First-principles data

MnCu (space group R-3m) by DFT-LDA (remark: doubtful: it includes the strain energy of another functional's geometry) -> enthalpy of formation 0.28 eV/atom
TiNbAl6 (space group C2/m), -2% biaxial strain in the (100) plane by rev-vdW-DF2 -> volume 15.4 Å³/atom
CrRu4NbN6 (space group P-3m1) by PET-OMat-S (machine-learned potential) (remark: without LO-TO splitting) -> top zone-centre optical mode 584 cm⁻¹
GaBNP (space group P-6m2), ε_biax = +1% in the (0001) plane, all other strains zero by PBE+D3(BJ) -> wavenumber of the lowest-lying optical phonon at the Brillouin zone centre (negative if imaginary) 22.37 cm⁻¹
MoSeTe, sheet, in-plane strain: +1%, biaxial by r²SCAN (remark: doubtful) -> ionization potential (IP) 5.73 eV
CdSn3S4 (space group R-3m) by GGA-PBE -> a 4.085 Å, lattice constant c 39.70 Å, ρ_calc 5.181 g/cm³, mean NN distance 2.866 Å
TlFeO3 (space group R-3c), ferromagnetic by GGA-PBE -> a 5.449 Å, lattice constant c 13.29 Å, ρ_calc 8.987 g/cm³, mean NN distance 2.035 Å
Pd by EAM (force field) -> G_VRH 49.37 GPa, aggregate Young's modulus Y (VRH) 136.6 GPa, elastic constant C11 232.7 GPa, elastic constant C12 175.7 GPa, elastic constant C44 71.28 GPa, isotropic Poisson ratio (VRH) 0.383 [measured: shear modulus 44 GPa (fcc), Young's modulus 117 GPa (99.5% purity), C11 227.1 GPa (fcc, 298 K), C12 176.04 GPa (single crystal, 300 K), C44 72 GPa (single crystal), Poisson's ratio 0.39 (fcc, 298 K, annealed)]
Ga4AlSbAs4 (space group I-4m2) by GFN1-xTB (tight binding) -> K_0 58 GPa
PbSbAsO6 (space group P312), ε_biax = +1% in the (0001) plane by GGA-PBE (remark: without LO-TO splitting) -> top zone-centre optical mode 647 cm⁻¹
ScBa2NbO6 (space group Amm2) by GGA-PBE (remark: doubtful) -> hole conductivity effective mass (directional harmonic mean) 1.661 m₀
ZrWTi2O8 (space group Pmmm) by HSE -> calculated band-gap energy 0.00 eV
Al4AsPSb2 (space group Pmm2), ordered Pm structure with 62% unlike-atom pairs by HSE06@PBE -> calculated band-gap energy 1.24 eV
HfSn3S7Se (space group P3m1), under 6 GPa pressure by SevenNet-0+D3(BJ) (machine-learned potential) -> volume 20.0 Å³/atom
InAl2BP4 (space group P3m1), uniaxially strained by +0.75% along [0001] by GFN1-xTB (tight binding) -> wavenumber of the lowest-lying optical phonon at the Brillouin zone centre (negative if imaginary) 43.24 cm⁻¹
Mn2NiCuSb2 (space group R3m), uniaxially strained by +0.8% along [0001] by GGA-PBEsol -> calculated band-gap energy 0.00 eV